Simulation summary

compound	space group	system	functional	remark	result
SiSTe	P21/c	sheet, 1 layer	PET-OMAD-S+D3(BJ) (machine-learned potential)	-	cleavage energy 0.4 J m-2
Ga1 Mg2 Pt1 Sr1	I4mm, tetragonal	-	r2SCAN+SOC	-	calculated band-gap energy 0.0 eV
Ti7VSi8	Pmmm	-	r²SCAN	-	length of lattice vector a 4.147 angstrom; cell length b 7.199 angstrom; lattice constant c 7.590 angstrom
Al1 B6 N7	C2, monoclinic	neutral nitrogen vacancy (site 3 of 4), supercell of 56 atoms	r2SCAN+D3(BJ)	-	total magnetization of the cell 1 Bohr magnetons; highest spin moment of any atom 0.100 Bohr magnetons
Ni2 O8 Sr1 V2	R-3, rhombohedral	neutral vanadium vacancy, supercell of 52 atoms	HISS	-	calculated maximum bandgap in the neighbourhood of the Fermi energy 3.139 eV; calculated electronic gap between occupied and empty levels 3.139 eV; total magnetization of the cell 3 Bohr magnetons; highest spin moment of any atom 1.752 Bohr magnetons
Na2NiCrF7	Imma	-	LDA+U	-	total magnetic moment per atom 0.5 μ_B/atom
I2 S2 Zr1	-	chlorine at the iodine position in a sheet, 1 of 12 replaced	r2SCAN+D3(BJ)	-	ionization potential 6.4 eV
Co5 Cu1 Ti4	P4/mmm, tetragonal	-	PBEsol	-	cell volume per atom 12 Å^3/atom
Ge2 Pd1 Y1	P2<sub>1</sub>/m, monoclinic	-	PBEsol	doubtful: it relaxed to a cell whose proportions differ from the given one's by over 8%	E<sub>form</sub> -0.8 eV per atom
Ga2 P1 Zr6	P-62m, hexagonal	-	HSE06	-	N(E) within ~0.4 eV of E<sub>F</sub> 0.625 states/eV per atom; G<sub>VRH</sub> 78.01 GPa; modulus of elasticity (Hill average) 194.4 GPa; elastic stiffness constant C<sub>11</sub> 224.2 GPa; elastic stiffness constant C<sub>12</sub> 68.31 GPa; elastic stiffness constant C<sub>13</sub> 89.73 GPa
Ga2 Mg3 Pt1 Y3	P31m, trigonal	neutral yttrium-on-magnesium antisite defect, relative to the pure elements, supercell of 27 atoms	r2SCAN+SOC	doubtful: it includes the strain energy of another functional's geometry	defect formation enthalpy ΔH<sub>f</sub> 0.2 eV
AlN	Fm-3m	Ag substituting for Al, 1 in 27	HSE06	-	length of lattice vector a 4.054 angstrom; average of the 6 shortest interatomic distances from the doping site 2.135 angstrom; per-atom volume change ΔV/V<sub>0</sub> 1.778 %
Al1 C2 O6 Rb1	R-3, rhombohedral	cobalt at the aluminum position, 1 of 4 replaced	r²SCAN	-	energy of substitution 5.8 eV
Pt4AgZn5	P4/mmm	neutral Zn vacancy (site 2 of 3), 40-atom cell, from the pure elements	MACE-MPA-0 (machine-learned potential)	-	defect formation enthalpy ΔH<sub>f</sub> 1.1 eV
(110)-oriented Pd1 Rh1 Sc2 surface	P4/mmm, tetragonal	film thickness 11.3 Å	r²SCAN	-	specific surface energy 1.4 J m-2
Ag2SnSiTe4	Fmm2	Cu substituting for Sn, 1 in 4	PBEsol	-	N(E) within ~0.4 eV of E<sub>F</sub> 0.231 states/eV per atom